Calculated properties

compound & system & functional & remark & result \\
\hline
Zr in place of one Ru atom 2.1 Å below the Al/Ru-terminated RuAl(110) surface & - & BEEF-vdW on rescaled rev-vdW-DF2 geometries & the same calculation in rev-vdW-DF2 missed its lab check on pure metals & substitution energy E_sub (Zr on the Ru site, elemental solid reference states) -0.48 eV; segregation energy E_seg with respect to the same type of site at a depth of 4.2 Å (negative if this site is favoured) -0.83 eV \\
substitutional Sc impurity at a lattice site 4.6 Å beneath the (100) surface of Mo & - & BEEF-vdW on rescaled rev-vdW-DF2 geometries & the same calculation in rev-vdW-DF2 missed its lab check on pure metals & substitution energy E_sub (Sc on the Mo site, elemental solid reference states) 0.35 eV \\
Si/Ti-terminated (131) surface of C54-type TiSi₂ containing one Rh-on-Ti point defect 0.6 Å deep & axes a < b < c & RPBE on rescaled rev-vdW-DF2 geometries & the same calculation in rev-vdW-DF2 missed its lab check on pure metals & substitution energy E_sub (Rh on the Ti site, elemental solid reference states) -0.38 eV; segregation energy E_seg with respect to the same type of site at a depth of 4.6 Å (negative if this site is favoured) -0.66 eV \\
Ag in place of one Si atom 5.0 Å below the Si/Ti-terminated TiSi(210) surface & axes b < c < a & rev-vdW-DF2 & this method missed its lab check on pure metals & substitution energy E_sub (Ag on the Si site, elemental solid reference states) 2.44 eV \\
Ta substituting for one Si atom at a depth of 5.3 Å in Si-terminated ZrSi₂(021) & axes c < a < b, Ta relaxes off the site & r2SCAN+rVV10 on rescaled rev-vdW-DF2 geometries & the same calculation in rev-vdW-DF2 missed its lab check on pure metals & substitution energy E_sub (Ta on the Si site, elemental solid reference states) 2.88 eV \\
Hf substituting for one Si atom at a depth of 1.9 Å in Co/Si-terminated CoSi₂(110) & - & BEEF-vdW on rescaled rev-vdW-DF2 geometries & the same calculation in rev-vdW-DF2 missed its lab check on pure metals & substitution energy E_sub (Hf on the Si site, elemental solid reference states) 0.20 eV; segregation energy E_seg with respect to the same type of site at a depth of 3.8 Å (negative if this site is favoured) -0.15 eV \\
S in place of one Si atom 1.6 Å below the Ni/Si-terminated NiSi(010) surface & axes b < a < c & RPBE on rescaled rev-vdW-DF2 geometries & the same calculation in rev-vdW-DF2 missed its lab check on pure metals; metastable, as the impurity lies lower away from the site & substitutional formation energy E_f (μ_S from gaseous H₂S minus H₂, μ_Si from bulk solid Si) 1.28 eV; segregation energy E_seg with respect to the same type of site at a depth of 5.0 Å (negative if this site is favoured) -0.15 eV \\
Rh in place of one Al atom in the top plane of the Al/Co-terminated CoAl(110) surface & - & RPBE on rescaled rev-vdW-DF2 geometries & the same calculation in rev-vdW-DF2 missed its lab check on pure metals & substitution energy E_sub (Rh on the Al site, elemental solid reference states) 1.50 eV; segregation energy E_seg with respect to the same type of site at a depth of 4.1 Å (negative if this site is favoured) -0.57 eV \\
Pt in place of one Ta atom 3.3 Å below the N-terminated ε-TaN(10-11) surface & - & BEEF-vdW on rescaled rev-vdW-DF2 geometries & the same calculation in rev-vdW-DF2 missed its lab check on pure metals & substitution energy E_sub (Pt on the Ta site, elemental solid reference states) 3.81 eV \\
single Rh-for-Pt substitution 1.0 Å under the terminating Si plane of PtSi(011) & axes b < a < c & BEEF-vdW on rescaled rev-vdW-DF2 geometries & the same calculation in rev-vdW-DF2 missed its lab check on pure metals & substitution energy E_sub (Rh on the Pt site, elemental solid reference states) -0.30 eV; segregation energy E_seg with respect to the same type of site at a depth of 4.0 Å (negative if this site is favoured) 0.26 eV \\
P_W substitutional defect in amorphous WSi₂ & mean over sites & PBEsol on r2SCAN geometries & not checked against measurements; a learned potential made the glass & energy of substitution with P and W chemical potentials taken from the bulk elements 1.22 eV \\
substitutional Ir impurity at a lattice site 1.8 Å beneath the (100) surface of Rh & - & RPBE on rescaled rev-vdW-DF2 geometries & the same calculation in rev-vdW-DF2 missed its lab check on pure metals & substitution energy E_sub (Ir on the Rh site, elemental solid reference states) -0.10 eV; segregation energy E_seg with respect to the same type of site at a depth of 3.7 Å (negative if this site is favoured) -0.05 eV \\